First-principles data

With PET-OMAD-S (machine-learned potential), we obtain for KI2 in P-1, #2 a volume of 45.8 Å³/atom. Calculations on SrAuCuGe2 in I-4m2, #119 (+0.75% equibiaxial strain in (001)) with HSE12 yield a volume of 20.2 Å³/atom. Calculations on MgGa2GeO6 in R3, #146 with WC yield a volume of 9.9 Å³/atom. Calculations on Mo5WH6 in P-62m with r2SCAN+SOC yield a volume of 8.7 Å³/atom.